Computed values

ordered Hf0.5Zr0.5O2 (Pc, No. 7), complex formed by substitutional Al on the Hf site and substitutional Ga on the Hf site (Al_Hf–Ga_Hf), polar orthorhombic phase, Hf and Zr in alternate (001) planes, charge -1, spin 1/2, about C1 symmetry, nucleus: O with 1 Al at 1.85 Å and 1 Zr at 2.22 Å, with the most spin
functional: HSE06
remark: this charge is never the stable one
N_p↑ − N_p↓ in the atom's PAW sphere: 0.602 electrons

monoclinic ZrO2 (P21/c), Ni on Zr's site, net spin 2 μB at charge 0 and 1 μB at charge -1
functional: HISS
remark: the same atoms are lower as another defect; this method missed its lab check
transition level ε(0/-) measured from the VBM: 1.65 eV
transition level ε(0/-) measured down from the CBM: 4.49 eV

product complex (PC) for the ligand exchange RuCl4(g) + AlH(CH3)2(g) → RuHCl3(g) + Al(CH3)2Cl(g), singlet spin state
functional: ωB97M-V//ωB97X-D3(BJ)
remark: not checked against measurements; a ground state's spin is unsure; spin-contaminated
enthalpy at 298 K with respect to the infinitely separated reactants: -256.9 kJ/mol

Cu impurity at the Sigma 3 (111) symmetric tilt boundary about [1-10] in bcc Ta, 0.76 nm² per solute atom
functional: RPBE
remark: only its sign in r2SCAN was checked against measurements
effect of solute on work of separation, per solute atom, Rice-Wang (positive = cohesion-enhancing, negative = embrittling), without solute rearrangement to other surface sites: 0.22 eV

InGaZnO4 (IGZO) (P2/m, No. 10), complex formed by substitutional Hf on the In site and an In monovacancy (Hf_In–V_In), Ga and Zn ordered in rows, charge -1, spin 1/2, on the In site with 6 O at a mean 2.19 Å and the In site with 6 O at a mean 2.19 Å, about C1 symmetry, nucleus: In with 6 O at 2.11 to 2.26 Å, 3.99 Å from the atom with the most spin
functional: r2SCAN on HSE06 geometries
remark: the isotropic part lacks core polarization
¹¹⁵In isotropic hyperfine constant: -8.81 MHz
axial component of the ¹¹⁵In hyperfine tensor, (A∥ − a_iso)/2: 0.20 MHz

pristine Mo(110), band of the W-C stretch of C bonded to O and W (mixed with the skeletal bend at C bonded to O and W; 2 modes per cell) at the reacting site after the step W(CO)6 → W(CO)5* + CO*, cell area 1.1 nm²
functional: PBEsol
remark: the product may have lower forms
mean internuclear distance r of the bonds taking part in the stretch: 2.025 angstrom

amorphous In-Zn oxide (In:Zn = 5:1), In atom (bonded to 5 O; 3.01 Å from the defect) at interstitial H (charge +1; as a hydroxyl; nearest metals Zn at 2.5 Å, In at 2.6 Å, In at 2.6 Å, In at 3.0 Å and Zn at 3.2 Å)
functional: LAK on r2SCAN geometries
remark: such values missed their lab check, which had only other elements; a learned potential made the glass
quadrupole coupling constant C_Q of ¹¹⁵In: -79 MHz

Ni(CH2CHCH2)2 + SiH3N(CH3)2 → Ni(CH2CHCH2)(N(CH3)2) + SiH3CH2CHCH2 ligand-transfer reaction in the gas phase
functional: ωB97X-D3(BJ) (ωB97X-V for some structures)
entropy change of the reaction at 298 K and 1 bar: 31.5 J/(mol K)
ZPE correction to ΔH_rxn: -3.7 kJ/mol

α-AlF3(01-12) plus one AlF3 unit, reaction Al* + F* + H2O(g) → Al(OH)* + HF(g) at the added Al atom (originally bonded to 5 F), 1.92 nm² surface cell
functional: ωB97M-V//r2SCAN+rVV10
remark: not checked against measurements
ΔE of ligand uptake: 0.04 eV

COH* → OH* + C* on Al-terminated NiAl(100)
functional: rev-vdW-DF2
remark: not checked against measurements
ΔE_rxn (species adsorbed separately): -2.58 eV

gaseous W(CO)5(NMe3), name: pentacarbonyl(trimethylamine)tungsten
functional: binary-encounter-Bethe (BEB) theory on G0W0 levels//ωB97X-D3(BJ)
remark: not checked against measurements
⟨σ_ion v⟩ for Maxwellian electrons at kT_e = 2 eV: 1.8e-15 m³/s
⟨σ_ion v⟩ for Maxwellian electrons at kT_e = 3 eV: 9.4e-15 m³/s
⟨σ_ion v⟩ for Maxwellian electrons at kT_e = 5 eV: 4.8e-14 m³/s
⟨σ_ion v⟩ for Maxwellian electrons at kT_e = 10 eV: 2.3e-13 m³/s

(0001)-oriented ruthenium with 1.3 × 10¹⁴ oxygen atoms/cm² added to its bare surface, recoil ejection of O from the surface, PKA: outermost O with 3 O–Ru bonds to the surface, E_PKA = 6.549 eV, direction: outward normal, cell: 0.76 nm², temperature: 0 K, one trajectory
functional: r2SCAN molecular dynamics
height of the O atom above its initial position at 6.28 fs: 0.54 angstrom
height of the O atom above its initial position at 14.01 fs: 1.06 angstrom
height of the O atom above its initial position at 25.23 fs: 1.58 angstrom
height of the O atom above its initial position at 38.55 fs: 2.02 angstrom
height of the O atom above its initial position at 59.55 fs: 2.54 angstrom

rearranged form of fluorinated α-Al2O3(1-102), with terminal F and bridging F, after adsorbing 1.6 HF per nm², 1.22 nm² surface cell
functional: r2SCAN+rVV10
remark: a rebuilt layer, which a real surface needn't reach
back bonds broken per computational cell: 19

4H-SiC (P63mc), O on C's site, 4H polytype, charge +1, Cs symmetry, atom: the defect's O, with 3 Si as neighbours
functional: r2SCAN
Einstein frequency along the stiffest axis (all other atoms fixed): 474 cm⁻¹
Einstein wavenumber along the intermediate principal axis (all other atoms fixed): 470 cm⁻¹
lowest vibrational wavenumber from the single-atom partial Hessian (all other atoms frozen): 324 cm⁻¹

tetragonal barium titanium oxide, substitutional As on the O site (As_O), at the 1b Wyckoff position with 2 Ti nearest neighbours, average distance 2.05 Å
functional: r2SCAN with HSE06 band edges
remark: the perfect host is probably unstable at 0 K; this method missed its lab check
most positive stable charge: 7 e

rock-salt TiN (Fm-3m), V migration by the vacancy mechanism, path: the lowest for long-range travel, on Ti's site, paired with a vacancy of Ti
functional: RPBE
remark: not checked against measurements
E_mig: 3.22 eV